Computed values

Compound; Space group; System; Method; Remark; Result
4H-carborundum; P63mc; Ag at the Si position (Ag_Si), 4H polytype, charge -1, spin 1, on the hexagonal site of Si, about C3v symmetry, nucleus: Ag with 4 C at 2.13 to 2.15 Å, part of the defect, 2.14 Å from the atom with the most spin; DD-PBE0 on HSE06 geometries; "transition-metal guests' couplings missed their lab check; the orbital term is left out, and may be large"; b(¹⁰⁷Ag) (A∥ = a + 2b) 10.7 MHz
gaseous CF3NF2; -; name: pentafluoromethylamine; binary-encounter-Bethe (BEB) theory on G0W0 levels//ωB97X-D3(BJ); not checked against measurements; electron energy at the ionization cross section maximum 120 eV
zinc-blende GaP; F-43m; Cd on Ga's site next to a vacancy of P, charge +1, spin 1/2, about Cs symmetry, nucleus: P with 4 Ga at 2.36 Å, 5.79 Å from the atom with the most spin, mean of 2 alike; PBEsol on HSE06 geometries; this charge is never the stable one; Voronoi spin population of the atom 0.005 electrons
Ir; Fm-3m; cleavage through a sheet of Ga on Ir sites in the (111) plane, 3.91 Ga per nm² or 1 per 4 primitive cells of the plane, neutral cell, cut between atomic planes 2.22 Å apart, with Ga on the relaxed surface after cleaving; r2SCAN; -; "partial charge on gallium from Bader analysis 0.73 e; d_min(Ga-Ir) 2.73 angstrom; signed perpendicular distance Δz of Ga above the outermost atom of the host 0.26 angstrom"
Si0.5Ge0.5(100)-(2×1), with one F on each dimer atom; -; etch step F(g) → F (on the site's own Si), with the surface's Si-Si parted (the first reaction of F• near the Si-Ge dimer bond of (*GeF)(*Si)2SiF), site Si initially bonded to F (1.59 Å), Si (2.35 Å), Si (2.36 Å) and Ge (2.47 Å), 1.22 nm² cell; r²SCAN+rVV10; "this method missed its lab check on barriers; a barrierless path may exist; a lower path may exist; another bond may react more easily; its electronic state is in doubt; one random arrangement of the alloy; semilocal DFT tends to lower or remove radicals' barriers; the etchant has already bound at the start; the saddle may be that of another motion"; "activation energy from an intermediate 0.51 eV; TS energy relative to separated reactants -2.79 eV"
amorphous In-Ga-Zn-O (In:Ga:Zn = 3:1:1); -; "O atom (neighbours Ga at 1.87 Å (which has 5 O), Zn at 1.91 Å (4 O), In at 2.07 Å (6 O); 2.4 Å from the defect) at an O vacancy holding one H (charge +1; as H on metal; the missing O was bonded to 1 In and 2 Ga; nearest metals Ga at 1.9 Å, Ga at 2.2 Å, In at 2.8 Å, In at 3.4 Å and In at 3.5 Å)"; HSE06 on r²SCAN geometries; "such values missed their lab check; a learned potential made the glass; the sign means little, as η is near 1"; "electric quadrupole coupling constant C_Q of the O-17 nucleus 3.97 MHz; quadrupolar asymmetry 0.78"
amorphous In-Ga-Zn-O (In:Ga:Zn = 1:1:4); -; "Zn atom (bonded to 4 O; to 5 O without the defect; 2.18 Å from the defect) at an O vacancy (charge 0; the missing O was bonded to 2 In and 2 Zn; nearest metals In at 1.5 Å, Zn at 1.8 Å, Zn at 2.2 Å, Ga at 3.0 Å and In at 3.1 Å)"; LAK on r²SCAN geometries; "such values missed their lab check; a learned potential made the glass"; ⁶⁷Zn quadrupole coupling constant (C_Q) -7.2 MHz
Ga_i point defect near the interface of a-HfO2 on a-InGaZn4O7; -; distance to interface 2 = 0.1 Å, in a-HfO2, CN(O) = 5 at q = +3, CN(O) = 5 at q = +1; r2SCAN; "one site in one model; shallow levels aren't counted"; equilibrium charge state over the entire bandgap of amorphous InGaZn4O7 3 e
the reaction SiH3CH3* → SiH2CH3* + H* on Si-terminated NbSi2(10-12) precovered with 16.9 Nb per nm²; -; 1.53 nm² cell; r²SCAN+rVV10//rev-vdW-DF2; "the same calculation in rev-vdW-DF2 missed its lab check on clean surfaces' barriers; the surface itself rearranges; the layer rearranges into a lower form than its reference; an adsorbed state may be short-lived; the layer is metastable; no saddle, as the path falls straight to the products"; proposed-path peak energy vs. separately adsorbed products 1.08 eV
wet-etch step in which HF in water breaks the Si-N bond of the SiCN cluster model SiF3-N(CH3)SiH3; -; 3 additional explicit H₂O, etchant at 1 mol L⁻¹, associative reaction path; DLPNO-CCSD(T)/CBS//B3LYP-D4 plus ωB97M-V/SMD solvation; "this method missed its lab check; in ωB97M-V/SMD it lies below a neighboring minimum, so is no barrier from that side"; Gibbs free energy of the second transition state (H transfer) relative to the separated reactants at 25 °C 16.7 kJ/mol
reaction ScCl3* + SiCl3* → ScCl2* + SiCl4* on Sc/Si-terminated ScSi(010) (axes c < a < b); -; -; harmonic transition-state theory on optB88-vdW//rev-vdW-DF2; "the same calculation in rev-vdW-DF2 missed its lab check on barriers; only an estimate, as no saddle converged; a reactant or product has no intact minimum; further bonds break past the saddle"; "log10 of the site-normalized forward rate constant in s⁻¹ at unit coverages, 200 °C -29.0; log10 of the site-normalized forward rate constant in s⁻¹ at unit coverages, 300 °C -21.4; log10 of the site-normalized forward rate constant in s⁻¹ at unit coverages, 400 °C -16.0"
single V atom on S-deficient freestanding monolayer 1T-PtS2, with a closest pair of S atoms removed from the top and bottom surfaces; -; -; r²SCAN+rVV10; "not checked against measurements; may not be converged; the empty opening is metastable; a lower state that displaces an atom of the sheet isn't counted"; barrier to cross the sheet from its most stable binding site 0.58 eV
reaction of NbClF4 with HCl to form NbCl2F3 and HF in the gas phase; -; -; ωB97X-D3(BJ); -; "entropy of reaction at 298 K and 1 bar -2.4 J/(mol K); zero-point vibrational energy contribution to the heat of reaction 3.9 kJ/mol"
antiferrodistortive strontium titanium trioxide; -; missing Ti atom (v_Ti), spin-polarized, total moment 1 μB at charge state -1 and 0 μB at charge state -2, not the lowest-energy structure but a metastable one at charge state -2; HISS + one-dimensional multiphonon theory with HSE06 coupling; "one charge is never the lowest (negative U); depends on the cell's size; may include a distortion of the host itself; other routes probably dominate; such values missed their lab check badly, and real capture can be far faster"; σ_n(T = 300 K) for direct multiphonon capture of an electron at a defect of charge -1 8.5e-17 cm²
CuAu-type InGaAs₂; -; Tc on the Ga site, In and Ga in alternate (001) planes (the real alloy is mostly random), charge 0, atom: Ga with 4 As at 2.48 to 2.50 Å, 4.1 Å from the defect; r2SCAN; -; "Ga Bader charge q (ground state) 0.66 e; change in Ga Bader charge relative to the perfect crystal -0.02 e"
alpha-aluminum(III) oxide; R-3c; Ge-Y pair (Ge_Al–Y_Al), charge 0, spin 1/2, about C3 symmetry, nucleus: Al with 6 O at 1.84 to 1.99 Å, 3.49 Å from the atom with the most spin, mean of 3 alike; HSE06; this charge is never the stable one; "aluminum-27 nuclear quadrupole coupling eQV_zz/h -3.31 MHz; η_EFG 0.71; Voronoi spin population of the atom 0.002 electrons; N_p↑ − N_p↓ in the atom's PAW sphere 0.001 electrons; d-orbital spin population in the atom's PAW sphere 0.001 electrons"